Calculations on IrKLi6O6 (space group No. 166) with hybrid DFT (HSE06) yield a calculated smallest direct gap of 1.71 eV. With hybrid DFT (HSE06), we obtain for CuFrO (space group No. 63) a calculated smallest direct gap of 1.94 eV, a calculated band gap in the presence of spin-orbit coupling of 1.91 eV and a calculated min. direct gap (incl. SOC) of 1.94 eV.